Task: estimate the PBEsol+U result for Cu3GeO4 (Pmn21).
Answer: second-order elastic constant C44 4.5 GPa, second-order elastic constant C55 19.6 GPa and second-order elastic constant C66 34.9 GPa

Task: estimate the r2SCAN result for BiCoTi (#216).
Answer: second-order elastic constant C11 249 GPa, second-order elastic constant C12 79.3 GPa and second-order elastic constant C44 50.4 GPa

Q: What does r2SCAN give for AsCa4NSe (#107)?
A: The second-order elastic constant C11 is 124 GPa, the second-order elastic constant C12 is 15.3 GPa, the second-order elastic constant C13 is 32.7 GPa, the second-order elastic constant C33 is 116 GPa, the second-order elastic constant C44 is 36.0 GPa and the second-order elastic constant C66 is 37.5 GPa.

Q: What does r²SCAN+U and HSE06 give for Bi2MgMnO6 (#146)?
A: The second-order elastic constant C15 is -9.8 GPa.

Q: What does r²SCAN+U and HSE06 give for F3Fe2O (#38)?
A: The second-order elastic constant C11 is 227 GPa, the second-order elastic constant C12 is 113 GPa, the second-order elastic constant C13 is 95.8 GPa, the second-order elastic constant C22 is 220 GPa, the second-order elastic constant C23 is 45.0 GPa and the second-order elastic constant C33 is 262 GPa.

Task: estimate the r²SCAN and HSE06 result for C4CoHgN4S4 (#82).
Answer: second-order elastic constant C11 27.9 GPa, second-order elastic constant C12 6.4 GPa, second-order elastic constant C13 7.0 GPa, second-order elastic constant C33 6.3 GPa, second-order elastic constant C44 4.6 GPa and second-order elastic constant C66 2.4 GPa

Task: estimate the r2SCAN result for BaNb2O6 (C2221).
Answer: second-order elastic constant C44 42.3 GPa, second-order elastic constant C55 59.4 GPa and second-order elastic constant C66 58.8 GPa

Q: What does r²SCAN+rVV10 and PBEsol+U give for CuInMnTe3 (#8)?
A: The second-order elastic constant C11 is 79.2 GPa, the second-order elastic constant C12 is 29.2 GPa, the second-order elastic constant C13 is 36.2 GPa, the second-order elastic constant C22 is 75.1 GPa, the second-order elastic constant C23 is 38.4 GPa and the second-order elastic constant C33 is 71.2 GPa.

Q: What does r2SCAN give for Ag2BaF8 (#82)?
A: The second-order elastic constant C16 is -3.0 GPa.

Q: What does r²SCAN+U and HSE06 give for Ba3Fe2Ge4O14 (#5)?
A: The second-order elastic constant C46 is -7.2 GPa.

Task: estimate the r²SCAN+rVV10 and r²SCAN result for HfTiS6 (Pm).
Answer: second-order elastic constant C11 115 GPa, second-order elastic constant C12 22.8 GPa, second-order elastic constant C13 10.9 GPa, second-order elastic constant C22 170 GPa, second-order elastic constant C23 17.6 GPa and second-order elastic constant C33 55.7 GPa

Task: estimate the r2SCAN result for AlFeRuTa (#216).
Answer: second-order elastic constant C11 445 GPa, second-order elastic constant C12 148 GPa and second-order elastic constant C44 148 GPa